First-principles data

HISS run on alpha-aluminum oxide, Hf-on-Al substitution (Hf_Al), net spin 1 μB at charge 0 and 0 μB at charge -1 finished: mass-weighted atomic displacement between the relaxed 0 and -1 charge states = 5.36 amu^½ Å, largest atom displacement on changing charge state, 0/-1 = 0.92 Å
r2SCAN run on α-quartz silica, Nb-on-Si substitution (Nb_Si), net spin 2 μB at charge -1 and 1 μB at charge -2 finished: mass-weighted atomic displacement between the relaxed -1 and -2 charge states = 10.54 amu^½ Å, largest atom displacement on changing charge state, -1/-2 = 1.41 Å
DD-r²SCAN run on w-aluminum nitride, Ge-on-Al substitution (Ge_Al), net spin 1 μB at charge 0 and 0 μB at charge -1 (remark: one charge is never the lowest (negative U)) finished: mass-weighted atomic displacement between the relaxed 0 and -1 charge states = 4.22 amu^½ Å, largest atom displacement on changing charge state, 0/-1 = 0.78 Å
HSE06 run on near-interface oxygen vacancy in a-SiO2/a-InGaZnO4, 4.2 Å into the amorphous InGaZnO4 from interface 1, at a site bonded to 1 Ga + 2 In (remark: one site in one model; the glass itself may hold the carrier; a nearby site is lower; a lower state of another sort isn't counted; not converged with the cell's size; a lower structure may be missing; this method missed its lab check; includes rebonding) finished: ΔQ between the relaxed geometries of charge states +2 and 0 = 18.2 amu^½ Å
HSE06 run on H_i near the pseudomorphic Si0.75Ge0.25/Si(001) interface, 6.8 Å into the Si from interface 1, bonded to 2 Si at charge +1, bonded to 1 Si at charge -1 (remark: one site in one model; this method missed its lab check; includes rebonding) finished: ΔQ between the relaxed geometries of charge states +1 and -1 = 4.8 amu^½ Å
HSE06 run on monoclinic HfO2 (space group P21/c), Cd on Hf's site, net spin 1 μB at charge +1 and 0 μB at charge 0 (remark: the same atoms are lower as another defect) finished: mass-weighted atomic displacement between the relaxed +1 and 0 charge states = 3.05 amu^½ Å, largest atom displacement on changing charge state, +1/0 = 0.19 Å
HISS run on 4H-silicon carbide, Se-on-C substitution (Se_C), on the hexagonal site of C, net spin 1 μB at charge +1 and 0 μB at charge 0 finished: mass-weighted atomic displacement between the relaxed +1 and 0 charge states = 1.15 amu^½ Å, largest atom displacement on changing charge state, +1/0 = 0.15 Å
r2SCAN run on silicon-I, interstitial Cd (Cd_i), net spin 1 μB at charge +1 and 0 μB at charge 0, in a metastable form at charge 0 (remark: one charge is never the lowest (negative U)) finished: mass-weighted atomic displacement between the relaxed +1 and 0 charge states = 0.23 amu^½ Å, largest atom displacement on changing charge state, +1/0 = 0.01 Å
r2SCAN run on beta-silicon nitride, Hf-on-Si substitution (Hf_Si), net spin 0 μB at charge 0 and 1 μB at charge -1 finished: mass-weighted atomic displacement between the relaxed 0 and -1 charge states = 2.41 amu^½ Å, largest atom displacement on changing charge state, 0/-1 = 0.14 Å
HSE06 run on O_i near the a-Al2O3/a-InGaZnO4 interface, 5.3 Å into the amorphous InGaZnO4 from interface 2, bonded to 1 Ga + 1 O + 1 Zn at charge +2, bonded to 1 Ga + 2 In at charge -2 (remark: one site in one model; the defect moves or rebonds away from this site; its depth differs with its charge; this method missed its lab check; includes rebonding) finished: ΔQ between the relaxed geometries of charge states +2 and +1 = 16.8 amu^½ Å
DD-r²SCAN run on zinc-blende SiGe (space group F-43m), S on Si's site, an ordered alloy, net spin 0 μB at charge +2 and 1 μB at charge +1 finished: mass-weighted atomic displacement between the relaxed +2 and +1 charge states = 0.62 amu^½ Å, largest atom displacement on changing charge state, +2/+1 = 0.02 Å
HISS run on IGZO (space group P2/m), Mn-on-Ga substitution (Mn_Ga), with its cations ordered, net spin 3 μB at charge +1 and 4 μB at charge 0 finished: mass-weighted atomic displacement between the relaxed +1 and 0 charge states = 3.06 amu^½ Å, largest atom displacement on changing charge state, +1/0 = 0.30 Å